MoSeS [P-6m2], (0001) surface, ending in Se over Mo, from the bulk band edges
functional: HSE06
ionization energy: 5.5 eV

SnVSbO6 [P42nm], (110) surface, ending in 3 O over Sn2V2Sb2O6, from the bulk band edges
functional: HSE06
ionization energy: 7.2 eV